Q: What does HISS give for an Al-vacancy defect near the interface of pseudomorphically strained Al0.5Ga0.5N on GaN(0001) (4.1 Å into the Al0.5Ga0.5N from interface 1, the Ga face, (0001), of GaN against Al0.5Ga0.5N, at a site bonded to 4 N, Fermi level at the VBM of GaN, against fcc Al) (remark: one site in one model; a broken-symmetry spin state; a hybrid's energy for a metal is a doubtful reference; not checked against measurements)?
A: The formation energy (charge +1) is 8.58 eV.

Task: estimate the HSE06 result for near-interfacial V_O in an amorphous HfO2/Al2O3 bilayer, both layers amorphous (4.1 Å into the amorphous Al2O3 from interface 1, at a site bonded to 3 Al, Fermi level at the VBM of amorphous HfO2, against O2 molecules) (remark: one site in one model; not checked against measurements).
Answer: formation energy (charge 0) 6.68 eV

Task: estimate the r2SCAN+rVV10//rev-vdW-DF2 result for COOH* on Rh(211) at an EtCp precoverage of 1.7 nm⁻² (1.78 nm² cell) (remark: the same calculation in rev-vdW-DF2 missed its lab check on clean surfaces; the slab's lower magnetic state isn't used).
Answer: formation energy (against H2O(g), CH4(g) and H2(g)) 0.91 eV

Q: What does r2SCAN+rVV10//rev-vdW-DF2 give for CHCCCHCCHO adsorbed on Ir(100) (remark: the same calculation in rev-vdW-DF2 missed its lab check)?
A: The formation energy (against CH4(g), H2O(g) and H2(g)) is 6.17 eV.